Calculated properties

Calculations on TiIrCoAl in F-43m (on the lattice of HfIrCoAl) with PET-OMat-S (machine-learned potential) yield a lowest optical phonon frequency at Γ (imaginary shown as negative) of 143.1 cm-1.